Relaxed structures from a DFT study of V on Ru's site at the basal ⟨a⟩ edge dislocation in Ru (P63/mmc)

They can include metastable forms and reference structures, such as a clean host or a free molecule. Learned potentials proposed many of the starting structures, and made any amorphous part.

The defect in the dipole's cell (Ru743V), relaxed in PBEsol with the first 500 atoms held:
744
Lattice="41.8698 0 0 0.0729 25.5336 2.3305 0 0 9.3219" pbc="T T T"
Ru 9.901 5.577 0.554
Ru 15.733 1.311 0.733
Ru 7.262 1.406 0.698
Ru 10.095 1.443 0.69
Ru 12.938 1.419 0.696
Ru 16.022 5.474 0.738
Ru 13.245 5.621 0.669
Ru 26.88 0.746 0.822
Ru 29.653 0.678 0.839
Ru 24.102 0.865 0.804
Ru 21.319 1.009 0.784
Ru 18.534 1.159 0.763
Ru 26.981 4.971 0.786
Ru 24.264 5.072 0.781
Ru 21.541 5.201 0.775
Ru 18.815 5.339 0.767
Ru 8.628 3.496 1.405
Ru 11.547 3.532 1.365
Ru 31.076 15.544 1.428
Ru 28.512 15.559 1.446
Ru 20.036 3.173 1.536
Ru 17.249 3.324 1.504
Ru 14.428 3.473 1.461
Ru 25.691 7.139 1.548
Ru 28.376 7.061 1.546
Ru 28.44 11.312 1.517
Ru 25.809 11.398 1.529
Ru 23.187 11.537 1.545
Ru 25.926 15.669 1.498
Ru 23.345 15.846 1.531
Ru 28.304 2.821 1.577
Ru 25.554 2.906 1.566
Ru 22.799 3.031 1.552
Ru 23.013 7.254 1.551
Ru 20.35 7.39 1.56
Ru 17.712 7.539 1.58
Ru 15.136 7.723 1.636
Ru 20.576 11.691 1.563
Ru 17.971 11.848 1.583
Ru 15.368 11.998 1.605
Ru 7.533 12.089 1.621
Ru 10.146 12.115 1.636
Ru 12.755 12.094 1.623
Ru 20.738 16.004 1.55
Ru 18.112 16.15 1.561
Ru 4.835 16.262 1.568
Ru 7.493 16.35 1.574
Ru 15.468 16.273 1.569
Ru 10.153 16.38 1.577
Ru 12.812 16.356 1.575
Ru 12.62 7.874 1.74
Ru 10.159 7.818 1.769
Ru 11.422 5.6 2.842
Ru 8.68 5.588 2.918
Ru 28.592 17.646 2.932
Ru 31.086 17.719 2.886
Ru 33.555 17.657 2.933
Ru 8.665 1.425 3.028
Ru 11.523 1.447 3.008
Ru 14.332 1.374 3.049
Ru 28.467 13.443 3.032
Ru 26.085 17.808 3.018
Ru 36.075 17.835 3.034
Ru 25.491 0.802 3.143
Ru 22.711 0.936 3.125
Ru 19.927 1.083 3.104
Ru 17.135 1.235 3.081
Ru 28.34 4.937 3.118
Ru 25.622 5.018 3.114
Ru 22.904 5.135 3.109
Ru 20.179 5.269 3.102
Ru 17.424 5.408 3.087
Ru 14.637 5.551 3.055
Ru 28.409 9.181 3.082
Ru 25.753 9.265 3.088
Ru 23.11 9.389 3.096
Ru 20.483 9.535 3.108
Ru 17.877 9.694 3.126
Ru 25.853 13.541 3.052
Ru 23.251 13.691 3.074
Ru 20.646 13.848 3.094
Ru 18.035 14.002 3.112
Ru 15.413 14.139 3.127
Ru 7.516 14.218 3.138
Ru 12.781 14.225 3.141
Ru 10.149 14.255 3.145
Ru 23.505 17.998 3.076
Ru 38.666 18.003 3.083
Ru 20.871 18.149 3.099
Ru 41.309 18.143 3.099
Ru 2.106 18.274 3.105
Ru 18.208 18.285 3.106
Ru 4.784 18.389 3.108
Ru 15.529 18.399 3.109
Ru 7.47 18.469 3.11
Ru 10.157 18.503 3.111
Ru 12.845 18.476 3.11
Ru 23.964 22.217 3.147
Ru 21.185 22.365 3.122
Ru 1.918 22.499 3.104
Ru 18.419 22.509 3.104
Ru 4.67 22.621 3.091
Ru 15.664 22.633 3.09
Ru 7.418 22.709 3.08
Ru 10.166 22.745 3.076
Ru 12.916 22.717 3.08
Ru 28.269 0.706 3.165
Ru 15.295 9.866 3.158
Ru 7.577 9.971 3.202
Ru 10.145 9.992 3.228
Ru 12.716 9.982 3.209
Ru 26.804 22.048 3.212
Ru 35.439 22.073 3.187
Ru 29.651 22.044 3.258
Ru 32.563 22.01 3.283
Ru 10.095 3.496 3.707
Ru 12.965 3.523 3.729
Ru 15.847 3.402 3.819
Ru 7.219 3.535 3.766
Ru 29.798 15.538 3.765
Ru 32.359 15.541 3.765
Ru 27.219 15.601 3.803
Ru 24.638 15.758 3.849
Ru 6.004 24.78 3.836
Ru 14.339 24.794 3.835
Ru 8.776 24.852 3.818
Ru 11.563 24.857 3.816
Ru 26.929 2.857 3.902
Ru 24.178 2.965 3.89
Ru 21.42 3.101 3.875
Ru 18.645 3.248 3.851
Ru 27.032 7.095 3.877
Ru 24.351 7.192 3.88
Ru 21.679 7.32 3.885
Ru 19.028 7.463 3.896
Ru 16.419 7.627 3.931
Ru 27.124 11.348 3.852
Ru 24.496 11.463 3.868
Ru 21.881 11.614 3.884
Ru 19.273 11.769 3.903
Ru 16.671 11.926 3.925
Ru 14.065 12.057 3.946
Ru 22.046 15.927 3.871
Ru 19.427 16.079 3.886
Ru 3.511 16.205 3.895
Ru 16.792 16.215 3.895
Ru 6.163 16.311 3.901
Ru 14.141 16.321 3.902
Ru 8.823 16.374 3.906
Ru 11.482 16.376 3.906
Ru 25.163 20.055 3.914
Ru 37.018 20.067 3.911
Ru 22.414 20.2 3.89
Ru 39.795 20.197 3.889
Ru 0.649 20.329 3.881
Ru 19.677 20.339 3.882
Ru 3.369 20.455 3.876
Ru 16.955 20.466 3.876
Ru 6.086 20.557 3.871
Ru 8.803 20.618 3.868
Ru 11.521 20.618 3.868
Ru 14.239 20.567 3.871
Ru 25.485 24.225 3.919
Ru 22.684 24.381 3.895
Ru 19.899 24.53 3.872
Ru 17.116 24.674 3.852
Ru 13.884 7.835 4.021
Ru 8.841 12.116 3.961
Ru 11.449 12.112 3.962
Ru 34.244 19.921 3.964
Ru 28.156 19.956 4.011
Ru 28.278 24.123 3.964
Ru 31.118 24.094 3.968
Ru 8.9 7.882 4.086
Ru 11.399 7.853 4.086
Ru 30.942 19.965 4.109
Ru 10.269 5.571 5.209
Ru 29.826 17.681 5.232
Ru 32.326 17.655 5.23
Ru 13.051 5.58 5.301
Ru 27.34 17.704 5.299
Ru 34.816 17.721 5.333
Ru 21.319 1.009 5.445
Ru 18.533 1.158 5.423
Ru 15.732 1.314 5.398
Ru 7.263 1.408 5.362
Ru 10.099 1.441 5.35
Ru 12.938 1.415 5.354
Ru 26.981 4.971 5.446
Ru 24.264 5.072 5.442
Ru 21.542 5.2 5.436
Ru 18.805 5.34 5.428
Ru 16.055 5.485 5.403
Ru 27.08 9.217 5.416
Ru 24.429 9.324 5.422
Ru 21.794 9.461 5.431
Ru 19.177 9.613 5.447
Ru 29.773 13.424 5.356
Ru 27.157 13.481 5.372
Ru 24.552 13.614 5.393
Ru 21.949 13.77 5.415
Ru 19.341 13.926 5.434
Ru 24.804 17.913 5.388
Ru 37.364 17.922 5.394
Ru 22.193 18.076 5.422
Ru 39.986 18.074 5.423
Ru 0.77 18.21 5.434
Ru 19.542 18.219 5.433
Ru 3.444 18.335 5.437
Ru 16.87 18.346 5.438
Ru 6.126 18.435 5.439
Ru 14.188 18.442 5.44
Ru 8.813 18.493 5.441
Ru 11.502 18.498 5.441
Ru 0.54 22.431 5.442
Ru 19.799 22.439 5.442
Ru 3.295 22.563 5.428
Ru 17.041 22.574 5.428
Ru 6.044 22.671 5.416
Ru 8.793 22.734 5.408
Ru 11.54 22.739 5.406
Ru 14.29 22.681 5.415
Ru 26.879 0.745 5.482
Ru 29.655 0.68 5.501
Ru 24.102 0.865 5.465
Ru 16.585 9.782 5.469
Ru 14.003 9.938 5.516
Ru 16.725 14.076 5.45
Ru 6.198 14.183 5.463
Ru 8.833 14.246 5.474
Ru 14.098 14.19 5.466
Ru 11.465 14.251 5.474
Ru 25.371 22.137 5.498
Ru 36.843 22.145 5.501
Ru 22.573 22.291 5.466
Ru 8.864 9.995 5.552
Ru 11.425 9.997 5.553
Ru 28.251 22.013 5.587
Ru 31.119 22.04 5.611
Ru 33.997 21.997 5.553
Ru 8.654 3.524 6.037
Ru 11.563 3.492 6.06
Ru 14.411 3.491 6.104
Ru 31.078 15.544 6.089
Ru 28.507 15.555 6.109
Ru 10.173 24.868 6.145
Ru 28.303 2.821 6.237
Ru 25.555 2.905 6.227
Ru 22.8 3.03 6.213
Ru 20.034 3.174 6.195
Ru 17.253 3.323 6.17
Ru 25.691 7.139 6.209
Ru 28.375 7.061 6.207
Ru 23.013 7.254 6.212
Ru 20.35 7.39 6.219
Ru 17.717 7.541 6.242
Ru 28.44 11.312 6.177
Ru 25.809 11.4 6.19
Ru 23.187 11.538 6.206
Ru 20.576 11.691 6.224
Ru 17.971 11.849 6.244
Ru 25.928 15.674 6.16
Ru 23.345 15.846 6.192
Ru 20.739 16.005 6.21
Ru 18.112 16.15 6.222
Ru 4.835 16.262 6.229
Ru 7.493 16.349 6.235
Ru 15.468 16.273 6.23
Ru 10.152 16.38 6.238
Ru 12.812 16.356 6.235
Ru 23.795 20.131 6.23
Ru 38.414 20.13 6.224
Ru 21.04 20.27 6.215
Ru 41.158 20.264 6.215
Ru 2.01 20.394 6.209
Ru 18.316 20.404 6.209
Ru 4.727 20.509 6.204
Ru 15.597 20.52 6.204
Ru 7.445 20.594 6.2
Ru 10.162 20.626 6.198
Ru 12.879 20.6 6.2
Ru 24.083 24.305 6.236
Ru 21.291 24.456 6.213
Ru 18.507 24.604 6.193
Ru 4.617 24.726 6.174
Ru 15.727 24.736 6.174
Ru 7.388 24.823 6.159
Ru 12.949 24.831 6.153
Ru 15.139 7.734 6.302
Ru 15.369 11.998 6.266
Ru 7.533 12.088 6.28
Ru 10.145 12.115 6.297
Ru 12.755 12.094 6.286
Ru 26.579 19.988 6.261
Ru 35.618 19.996 6.271
Ru 29.694 24.09 6.309
Ru 32.552 24.109 6.29
Ru 26.886 24.164 6.268
Ru 10.139 7.82 6.431
Ru 12.633 7.89 6.387
Ru 32.526 19.946 6.404
Ru 29.79 19.934 6.478
Ru 8.727 5.606 7.514
Ru 31.066 17.72 7.548
Ru 11.46 5.591 7.553
Ru 33.562 17.645 7.607
Ru 28.604 17.662 7.579
Ru 17.135 1.237 7.741
Ru 8.673 1.441 7.674
Ru 11.529 1.432 7.689
Ru 14.325 1.382 7.705
Ru 14.614 5.551 7.693
Ru 28.409 9.181 7.743
Ru 25.753 9.266 7.749
Ru 28.466 13.443 7.695
Ru 25.854 13.541 7.713
Ru 23.251 13.691 7.735
Ru 26.087 17.817 7.684
Ru 36.074 17.832 7.694
Ru 23.509 18.001 7.739
Ru 38.669 18.001 7.742
Ru 7.418 22.709 7.742
Ru 10.167 22.744 7.737
Ru 12.915 22.716 7.74
Ru 28.265 0.705 7.822
Ru 25.493 0.8 7.807
Ru 22.712 0.935 7.785
Ru 19.926 1.083 7.765
Ru 28.34 4.937 7.779
Ru 25.622 5.018 7.775
Ru 22.904 5.135 7.77
Ru 20.178 5.269 7.763
Ru 17.427 5.41 7.752
Ru 23.109 9.389 7.757
Ru 20.483 9.535 7.768
Ru 17.878 9.694 7.788
Ru 15.296 9.871 7.82
Ru 20.646 13.849 7.755
Ru 18.035 14.002 7.772
Ru 15.413 14.14 7.789
Ru 7.516 14.219 7.8
Ru 12.781 14.225 7.801
Ru 10.149 14.255 7.806
Ru 20.871 18.149 7.758
Ru 41.309 18.143 7.761
Ru 2.105 18.275 7.767
Ru 18.207 18.285 7.767
Ru 4.785 18.389 7.769
Ru 15.53 18.399 7.77
Ru 7.469 18.47 7.771
Ru 10.158 18.503 7.772
Ru 12.845 18.476 7.771
Ru 23.968 22.215 7.813
Ru 21.182 22.366 7.782
Ru 1.919 22.499 7.765
Ru 18.419 22.508 7.765
Ru 4.671 22.622 7.751
Ru 15.664 22.633 7.752
Ru 7.572 9.978 7.861
Ru 10.147 9.992 7.889
Ru 12.711 9.979 7.872
Ru 32.588 22.04 7.914
Ru 26.789 22.065 7.855
Ru 35.429 22.061 7.863
Ru 29.669 22.006 7.952
Ru 7.233 3.523 8.403
Ru 10.09 3.501 8.373
Ru 12.978 3.547 8.415
Ru 29.799 15.545 8.422
Ru 32.359 15.534 8.429
Ru 21.419 3.101 8.536
Ru 18.647 3.249 8.515
Ru 15.836 3.402 8.469
Ru 27.032 7.094 8.539
Ru 24.351 7.193 8.541
Ru 21.679 7.32 8.545
Ru 27.124 11.346 8.514
Ru 24.496 11.464 8.529
Ru 21.881 11.613 8.545
Ru 27.218 15.601 8.463
Ru 24.641 15.761 8.508
Ru 22.045 15.927 8.533
Ru 19.428 16.078 8.547
Ru 39.789 20.197 8.549
Ru 0.649 20.33 8.542
Ru 19.678 20.338 8.543
Ru 3.37 20.455 8.537
Ru 16.956 20.466 8.537
Ru 6.086 20.557 8.532
Ru 8.803 20.615 8.529
Ru 11.521 20.622 8.529
Ru 14.238 20.566 8.532
Ru 19.899 24.531 8.533
Ru 17.116 24.675 8.513
Ru 6.003 24.781 8.498
Ru 8.778 24.85 8.479
Ru 14.338 24.793 8.495
Ru 11.565 24.858 8.479
Ru 26.929 2.857 8.563
Ru 24.178 2.964 8.551
Ru 19.03 7.463 8.559
Ru 16.42 7.631 8.595
Ru 19.273 11.769 8.564
Ru 16.671 11.928 8.587
Ru 8.841 12.112 8.62
Ru 11.449 12.118 8.625
Ru 14.064 12.053 8.607
Ru 3.511 16.204 8.556
Ru 16.792 16.216 8.557
Ru 6.163 16.312 8.562
Ru 14.141 16.32 8.564
Ru 8.823 16.373 8.567
Ru 11.483 16.377 8.567
Ru 27.972 19.916 8.646
Ru 34.109 19.956 8.64
Ru 25.195 20.064 8.578
Ru 37.046 20.061 8.569
Ru 22.405 20.2 8.551
Ru 28.279 24.119 8.621
Ru 31.122 24.092 8.628
Ru 25.484 24.228 8.584
Ru 22.684 24.38 8.554
Ru 13.888 7.837 8.66
Ru 8.905 7.877 8.739
Ru 11.405 7.865 8.753
Ru 31.312 19.96 8.766
Ru 29.821 17.669 9.887
Ru 32.321 17.66 9.899
Ru 29.773 13.418 10.015
Ru 27.158 13.485 10.033
Ru 27.336 17.702 9.981
Ru 34.813 17.72 9.978
Ru 24.803 17.91 10.046
Ru 27.08 9.218 10.076
Ru 24.429 9.323 10.083
Ru 21.794 9.461 10.093
Ru 19.177 9.613 10.107
Ru 16.581 9.779 10.133
Ru 24.551 13.611 10.053
Ru 21.949 13.771 10.076
Ru 19.341 13.926 10.095
Ru 16.725 14.075 10.112
Ru 6.198 14.181 10.124
Ru 8.833 14.248 10.134
Ru 11.465 14.249 10.136
Ru 14.098 14.192 10.126
Ru 37.364 17.924 10.055
Ru 22.192 18.076 10.081
Ru 39.985 18.074 10.086
Ru 0.77 18.21 10.094
Ru 19.542 18.219 10.095
Ru 3.444 18.335 10.098
Ru 16.87 18.346 10.099
Ru 6.126 18.434 10.101
Ru 14.188 18.444 10.101
Ru 8.813 18.495 10.102
Ru 11.502 18.497 10.102
Ru 22.571 22.291 10.124
Ru 0.54 22.431 10.102
Ru 19.8 22.439 10.104
Ru 3.295 22.563 10.089
Ru 17.041 22.575 10.089
Ru 6.044 22.671 10.077
Ru 8.793 22.735 10.068
Ru 11.541 22.739 10.069
Ru 14.289 22.68 10.076
Ru 14.004 9.938 10.177
Ru 8.863 10.001 10.21
Ru 11.424 9.991 10.218
Ru 28.238 21.991 10.223
Ru 33.982 22.011 10.238
Ru 25.381 22.137 10.17
Ru 36.852 22.145 10.153
Ru 31.124 22.035 10.268
Ru 4.617 24.724 10.837
Ru 15.725 24.739 10.833
Ru 7.392 24.823 10.816
Ru 12.953 24.833 10.817
Ru 10.167 24.869 10.807
Ru 26.602 19.988 10.945
Ru 35.639 19.993 10.914
Ru 23.791 20.129 10.887
Ru 38.411 20.131 10.888
Ru 21.041 20.27 10.877
Ru 41.159 20.264 10.876
Ru 2.01 20.394 10.87
Ru 18.316 20.404 10.87
Ru 4.728 20.509 10.865
Ru 15.597 20.52 10.865
Ru 7.445 20.593 10.861
Ru 10.162 20.626 10.859
Ru 12.88 20.6 10.861
Ru 26.892 24.157 10.934
Ru 24.082 24.303 10.898
Ru 21.292 24.456 10.874
Ru 18.506 24.604 10.854
Ru 29.687 24.105 10.951
Ru 32.544 24.093 10.967
Ru 29.75 19.946 11.086
Ru 32.478 19.928 11.131
Ru 4.472 1.298 0.74
Ru 4.174 5.471 0.748
Ru 7.105 5.579 0.679
Ru 32.44 0.684 0.838
Ru 35.215 0.752 0.819
Ru 37.988 0.868 0.802
Ru 40.769 1.008 0.784
Ru 1.677 1.15 0.763
Ru 29.699 4.915 0.788
Ru 32.416 4.92 0.787
Ru 35.134 4.977 0.783
Ru 37.849 5.078 0.777
Ru 40.57 5.202 0.772
Ru 1.431 5.335 0.767
Ru 0.192 3.17 1.535
Ru 2.963 3.311 1.513
Ru 5.789 3.47 1.456
Ru 31.063 7.032 1.545
Ru 33.75 7.065 1.546
Ru 36.436 7.144 1.546
Ru 39.115 7.257 1.548
Ru 31.072 11.28 1.511
Ru 33.706 11.315 1.517
Ru 36.339 11.405 1.529
Ru 38.963 11.541 1.544
Ru 33.651 15.555 1.456
Ru 36.231 15.684 1.505
Ru 38.817 15.849 1.534
Ru 41.43 15.999 1.55
Ru 31.051 2.791 1.58
Ru 33.802 2.825 1.575
Ru 36.547 2.91 1.564
Ru 39.3 3.034 1.55
Ru 41.781 7.388 1.555
Ru 2.554 7.53 1.574
Ru 5.15 7.698 1.622
Ru 41.578 11.687 1.56
Ru 2.316 11.837 1.58
Ru 4.92 11.984 1.602
Ru 2.19 16.139 1.561
Ru 7.662 7.889 1.708
Ru 5.599 5.536 3.047
Ru 31.077 13.42 3.021
Ru 33.689 13.446 3.037
Ru 36.6 0.805 3.142
Ru 39.378 0.939 3.122
Ru 0.288 1.078 3.104
Ru 3.072 1.224 3.083
Ru 5.876 1.366 3.05
Ru 31.058 4.91 3.118
Ru 33.777 4.94 3.116
Ru 36.493 5.023 3.113
Ru 39.209 5.142 3.109
Ru 0.061 5.267 3.102
Ru 2.803 5.401 3.093
Ru 31.069 9.156 3.079
Ru 33.73 9.186 3.082
Ru 36.387 9.27 3.087
Ru 39.031 9.388 3.096
Ru 41.661 9.532 3.105
Ru 2.403 9.682 3.123
Ru 36.301 13.549 3.052
Ru 38.906 13.69 3.078
Ru 41.515 13.845 3.094
Ru 2.259 13.99 3.111
Ru 4.883 14.128 3.126
Ru 38.25 22.218 3.148
Ru 41.029 22.362 3.119
Ru 31.045 0.668 3.172
Ru 33.83 0.711 3.159
Ru 4.991 9.849 3.151
Ru 4.374 3.387 3.817
Ru 29.757 11.286 3.844
Ru 32.389 11.29 3.843
Ru 34.942 15.608 3.811
Ru 29.679 2.797 3.911
Ru 32.427 2.8 3.909
Ru 35.176 2.862 3.901
Ru 37.927 2.966 3.886
Ru 40.675 3.097 3.872
Ru 1.574 3.241 3.857
Ru 29.72 7.038 3.876
Ru 32.408 7.041 3.876
Ru 35.097 7.098 3.873
Ru 37.784 7.198 3.879
Ru 40.441 7.321 3.884
Ru 1.233 7.457 3.89
Ru 3.857 7.61 3.921
Ru 35.025 11.35 3.853
Ru 37.655 11.474 3.865
Ru 40.27 11.615 3.881
Ru 1.011 11.761 3.901
Ru 3.617 11.914 3.922
Ru 6.225 12.043 3.942
Ru 37.52 15.77 3.851
Ru 40.12 15.925 3.873
Ru 0.873 16.07 3.886
Ru 36.746 24.236 3.919
Ru 39.541 24.381 3.892
Ru 0.451 24.524 3.873
Ru 3.229 24.663 3.855
Ru 6.407 7.809 3.982
Ru 33.954 24.125 3.956
Ru 40.767 1.01 5.444
Ru 1.679 1.15 5.425
Ru 4.471 1.295 5.398
Ru 29.7 4.918 5.45
Ru 32.416 4.917 5.448
Ru 35.134 4.977 5.444
Ru 37.858 5.084 5.443
Ru 40.562 5.207 5.439
Ru 1.424 5.335 5.426
Ru 4.202 5.465 5.406
Ru 6.974 5.612 5.356
Ru 29.739 9.16 5.411
Ru 32.398 9.161 5.41
Ru 35.059 9.221 5.412
Ru 37.718 9.321 5.426
Ru 40.345 9.455 5.432
Ru 1.101 9.602 5.442
Ru 32.38 13.419 5.356
Ru 34.996 13.491 5.375
Ru 37.605 13.615 5.396
Ru 40.21 13.769 5.416
Ru 0.952 13.918 5.433
Ru 3.57 14.062 5.449
Ru 32.443 0.682 5.499
Ru 35.213 0.752 5.48
Ru 37.99 0.871 5.463
Ru 3.703 9.761 5.465
Ru 6.28 9.925 5.505
Ru 39.644 22.29 5.46
Ru 5.778 3.46 6.131
Ru 33.645 15.562 6.115
Ru 31.053 2.791 6.241
Ru 33.8 2.825 6.237
Ru 36.548 2.907 6.228
Ru 39.299 3.046 6.212
Ru 0.19 3.167 6.2
Ru 2.969 3.313 6.17
Ru 31.067 7.032 6.206
Ru 33.75 7.065 6.205
Ru 36.443 7.144 6.213
V 39.114 7.257 6.21
Ru 41.774 7.387 6.223
Ru 2.556 7.527 6.232
Ru 31.073 11.28 6.172
Ru 33.706 11.316 6.178
Ru 36.339 11.408 6.192
Ru 38.963 11.524 6.204
Ru 41.578 11.69 6.224
Ru 2.317 11.837 6.241
Ru 36.231 15.682 6.167
Ru 38.818 15.843 6.194
Ru 41.43 15.999 6.212
Ru 2.19 16.139 6.222
Ru 38.147 24.308 6.234
Ru 40.93 24.453 6.213
Ru 1.84 24.594 6.194
Ru 5.145 7.697 6.28
Ru 4.92 11.983 6.263
Ru 35.341 24.166 6.268
Ru 7.67 7.877 6.382
Ru 3.073 1.223 7.744
Ru 5.872 1.363 7.714
Ru 5.578 5.54 7.725
Ru 31.069 9.156 7.74
Ru 33.729 9.184 7.742
Ru 36.389 9.268 7.745
Ru 39.03 9.386 7.747
Ru 31.076 13.42 7.682
Ru 33.688 13.445 7.696
Ru 36.302 13.545 7.714
Ru 38.906 13.692 7.735
Ru 31.051 0.667 7.832
Ru 33.826 0.711 7.823
Ru 36.602 0.81 7.801
Ru 39.378 0.94 7.784
Ru 0.286 1.081 7.764
Ru 31.058 4.91 7.779
Ru 33.776 4.942 7.777
Ru 36.496 5.027 7.77
Ru 39.209 5.144 7.759
Ru 0.057 5.271 7.76
Ru 2.806 5.402 7.752
Ru 41.659 9.527 7.764
Ru 2.404 9.681 7.782
Ru 4.991 9.847 7.812
Ru 41.513 13.84 7.755
Ru 2.259 13.99 7.771
Ru 4.883 14.127 7.786
Ru 38.255 22.221 7.804
Ru 41.027 22.361 7.781
Ru 37.92 2.966 8.547
Ru 40.682 3.098 8.534
Ru 1.576 3.242 8.515
Ru 4.366 3.387 8.486
Ru 29.719 7.039 8.537
Ru 32.407 7.04 8.537
Ru 35.097 7.1 8.539
Ru 37.774 7.197 8.528
Ru 40.453 7.322 8.535
Ru 29.757 11.287 8.503
Ru 32.389 11.287 8.504
Ru 35.024 11.351 8.514
Ru 37.651 11.471 8.527
Ru 40.274 11.617 8.542
Ru 34.94 15.609 8.472
Ru 37.521 15.767 8.513
Ru 40.121 15.926 8.534
Ru 0.873 16.07 8.547
Ru 0.45 24.524 8.534
Ru 3.229 24.663 8.515
Ru 29.678 2.797 8.57
Ru 32.426 2.8 8.571
Ru 35.176 2.864 8.561
Ru 1.234 7.457 8.554
Ru 3.858 7.607 8.583
Ru 1.012 11.76 8.562
Ru 3.618 11.912 8.582
Ru 6.224 12.047 8.604
Ru 33.955 24.128 8.621
Ru 36.746 24.234 8.578
Ru 39.541 24.387 8.554
Ru 6.41 7.811 8.659
Ru 32.381 13.423 10.018
Ru 34.998 13.485 10.035
Ru 29.738 9.16 10.072
Ru 32.398 9.162 10.071
Ru 35.058 9.221 10.076
Ru 37.711 9.328 10.08
Ru 40.348 9.46 10.09
Ru 1.102 9.605 10.104
Ru 3.701 9.763 10.125
Ru 37.604 13.62 10.057
Ru 40.21 13.77 10.078
Ru 0.951 13.917 10.094
Ru 3.569 14.062 10.109
Ru 39.642 22.291 10.123
Ru 6.283 9.923 10.167
Ru 35.346 24.17 10.925
Ru 38.144 24.309 10.895
Ru 40.932 24.453 10.873
Ru 1.84 24.594 10.854
